Simulation summary

- Sc4SiAsS2 (space group P2/m), neutral As-on-S antisite (site 2 of 2), 32-atom cell, from the pure elements: HSE06 (remark: doubtful: it includes the strain energy of another functional's geometry) formation energy E_f 0.94 eV
- VMo₂S₄ (space group #2), Cr substitutional on Mo, 1 in 8: PBEsol spin polarization P close to the Fermi level 0.03 %, total magnetic moment per cell 0.289 μB
- InAl3N4 (space group R3m), (11-20) surface, 8.0 Å film: HSEsol+SOC computed E_gap 2.37 eV
- Pd3V2S8, P substituting for S (3-fold site) in a sheet, 3.12% P: HISS (remark: doubtful) electron affinity 5.58 eV